DFT results

Compound, Symmetry, Case, Theory, Remark, Effective mass of electrons [m_e]
InGa3Al4As8, C2, pressurized to 1.5 GPa, PBEsol, -, 0.08
CaOF, C2/m, "(001) biaxial strain, ε_∥ = +3.6%, ε_⊥ = 0", PBEsol, -, 1.17
CdGePAs, Pc, -, PBEsol, doubtful: the gap is so narrow that the bands may be inverted, 0.03
cubic AgTaO3, -, -, LDA (VWN), -, 0.32
BaSrSe2O8, P-3m1, -, HSE06, -, 0.50
AuBSe2, I-42d, -, PBEsol, -, 0.09
C14H4S12, P-1, (010) in-plane biaxial strain of +1.2%, rVV10, -, 2.53
C5FeO5, C2/c, -, HSE06+D3, doubtful: the differences between the cells may be largely numerical noise or rounding, 3.19
C6H18BGaO, P21/c, -, r2SCAN+D3(BJ)-ATM, doubtful: the cell isn't fully relaxed, 0.87
Sb4S2TeSeCl4, Cm, -, GLLB-SC, -, 0.55
C6Br6, P21/c, (100) in-plane biaxial strain of +0.75%, r2SCAN+D3(BJ)-ATM+SOC, -, 0.66
Cs2Ba2STe2, C2/m, on the lattice of Cs2Pb2STe2, PBEsol, -, 0.31
PbSnSe2, Amm2, -, v2-sregTM, -, 0.22
CaGa2S4, I4/m, -, mBEEF, -, 0.64
BaNa2GeSSe3, Cm, -1% biaxial strain in the (001) plane, PBEsol, -, 0.45
Li2N2C2SO, Pm, -, rev-vdW-DF2, -, 1.72
BiTaO4, Cmc21, -, PBEsol, -, 0.71
Cs2NaIrCl6, Fm-3m, -, HSE06, -, 0.64
Mg2ZrSiO6, R3, -, HLE17, -, 2.05
Ag3AuHg2O8, P-1, -, r2SCAN, -, 2.88
K2BaCd2Se4, C2/m, -, vdW-DF-cx, -, 0.23
Al4PAsSb2, I-42m, -, r2SCAN, -, 0.32
Yb4P2O, I4/mmm, -, r2SCAN+D4, -, 0.23
Sr4PBiS, I4mm, pressurized to 1 GPa, v2-sregTM, -, 0.13